First-principles data

According to r²SCAN+rVV10, Ba1 Bi1 F1 Mn1 in P4/nmm has a Ba-site Vzz of 4.39 ×10²¹ V/m², a ηQ(Ba) of 0.00, a magnitude of the Ba quadrupole coupling constant of 25.1 MHz, a position of the highest-frequency peak in the barium NQR spectrum of 12.5 MHz, a Mn-site Vzz of 0.76 ×10²¹ V/m² and a ηQ(Mn) of 0.00.